crystal, case, functional, remark, result
clean GaN(10-10) surface, "surface Ga atom (bonded to 3 N, and to F of the adsorbate; 0.1 Å below the adsorbate-free surface's top heavy atom; Ga-N 1.83 to 1.93 Å, Ga-adsorbate F 2.04 Å) beside intact adsorbed SiF4, surface concentration Γ = 1.01 nm⁻²", PBEsol ΔSCF on r2SCAN+rVV10 geometries, "its lab check passed, but had no case like this; partly dissociated, with a bond stretched by over 18%", Ga 2p3/2 chemical shift referenced to the substrate's own Ga 2p3/2 line 0.55 eV
"hydroxylated β-Ga2O3(010), with 5.8 terminal OH and 5.8 bridging OH per nm²", "Ga atom (in C4H10GaO; bonded to O and C, and to 2 O of the surface) of the adsorbed product of the step O-GaEt2* + N2O → O-GaEt(OEt)* + N2 (earlier: GaEt3 binds at O-H and loses Et as C2H6), coverage 0.73 per nm²", r2SCAN ΔSCF on r2SCAN+rVV10 geometries, not checked against measurements; the product may have lower forms, Ga 2p3/2 core-level binding-energy shift relative to Ga bonded to 3 C in gaseous GaEt3 0.16 eV; initial-state part of the Ga 2p3/2 shift (relative to Ga bonded to 3 C in gaseous GaEt3) 0.79 eV; final-state (screening) part of the Ga 2p3/2 shift (relative to Ga bonded to 3 C in gaseous GaEt3) -0.63 eV